Simulation summary

B-site C in c-BAs (charge +1, no free-carrier scattering, 1e20 defects/cm³) was studied in PBEsol (partly with r²SCAN force constants) + T-matrix and Boltzmann transport (remark: the same calculation in r2SCAN missed its lab check on dopants that give free carriers), where its lattice thermal conductivity at 300 K with defect scattering from the mass difference only equals 1250 W/m·K and its phonon thermal conductivity at 300 K with defect-induced force-constant changes but no mass difference equals 677 W/m·K.